Rb₂HgSnSe₄ (I4̄2m) / HSE / calculated direct band gap: 2.448 eV / hole effective mass (harmonic mean over directions): 0.774 m0
CdZn₃S₃Te (R3m) / HSEsol / calculated direct band gap: 1.888 eV
AgCuAlInS₄ (I4̄) / HSE03 / calculated direct band gap: 1.517 eV
Pb₄CdTe₅ (C2/m), same cell size and shape as Pb₄ZnTe₅ / r²SCAN / calculated direct band gap: 1.336 eV
Al₇N₂P₂As₃ (Cm) / r²SCAN+rVV10 / calculated direct band gap: 1.269 eV
Ag₃AsO₃ (R3c), (0001) in-plane biaxial strain of +1.5%, no out-of-plane cell relaxation / HSE / calculated direct band gap: 3.196 eV
Mg5HgSSe5 (R3) / GLLB-SC / calculated direct band gap: 3.403 eV
Na₃SbO₄ (I4̄3m) / PBEsol+D3(BJ) / calculated direct band gap: 2.532 eV
La2Zr2O7 (Fd-3m), -1.2% biaxial strain in the (111) plane / RS-DDH / calculated direct band gap: 6.168 eV
PbBi₂S₄ (Cmcm) / HSE / calculated direct band gap: 1.669 eV / median of the energy distribution of optical transitions: 3.634 eV
YHCl2 (P63/mmc), +1% uniaxial strain along [1-100], other dimensions held / HSE06+D3(BJ) / calculated direct band gap: 5.306 eV / hole effective mass (harmonic mean over directions): 1.504 m0 / E(ε) − E(0): 0.701 meV per atom / uniaxial normal stress (compression negative): 1.183 GPa
Pb₄Cd₂Se₅Te (P3̄m1) / B3LYP / calculated direct band gap: 1.447 eV
CaTiP₂O₈ (C2/m) / GGA-PBEsol / calculated direct band gap: 2.359 eV
CsCuBr2I (I4/mmm) / r²SCAN / calculated direct band gap: 0.318 eV
Hg₂GeSiP₄ (I4̄) / HSE / calculated direct band gap: 1.495 eV
Sn₂Ta₂O₇ (C2/m) / DFT-LDA / calculated direct band gap: 1.976 eV
C₂N₂S₃ (Pnma) / GLLB-SC / calculated direct band gap: 4.517 eV
TiCl₂ (Fmm2) / r²SCANh+SOC / calculated direct band gap: 1.674 eV
Na₂PtS₂ (Immm), uniaxial strain ∥ [010]: +1.6% / SCAN / calculated direct band gap: 1.866 eV
MgMoN2 (P63/mmc), -1.5% biaxial strain in the (0001) plane / GGA-PBEsol / calculated direct band gap: 1.760 eV
Zr₂N₂O (I4/mmm), (100) in-plane biaxial strain of +3% / HSE / calculated direct band gap: 2.969 eV
RbAu₃S₂ (C2/m) / HSE / calculated direct band gap: 2.461 eV
KAg₂PCl₆ (R3), (0001) in-plane biaxial strain of +2% / r²SCAN50 / calculated direct band gap: 6.839 eV
KBa₂O₆I (R3̄) / HSE / calculated direct band gap: 5.202 eV / median of the energy distribution of optical transitions: 11.77 eV
Rb₂SrZn₂S₄ (C2/m) / revM11 / calculated direct band gap: 8.087 eV
CdZnTe₂ (Pna2₁) / BLYP+D3(BJ) / calculated direct band gap: 0.924 eV
Sr₂CuZn₂Sb₃ (P6₃/mmc), under 1.5 GPa / HSE12 / calculated direct band gap: 0.361 eV
Cs₂InSb (P2₁/m), +1% strain along the [010] axis, no transverse cell relaxation / revTPSS / calculated direct band gap: 0.440 eV
La₂Sc₃LuO₉ (P3m1) / HSEsol / calculated direct band gap: 4.892 eV
Al₅N₃O₃ (Pmm2) / PBEsol+D3 / calculated direct band gap: 3.532 eV
Hf₂ZrSiO₈ (P4̄2m) / HSE / calculated direct band gap: 5.654 eV / median of the energy distribution of optical transitions: 11.12 eV
stannite BeCu₂SnS₄ / DFT-LDA (remark: doubtful: the gap is so narrow that the bands may be crossed or inverted) / calculated direct band gap: 0.037 eV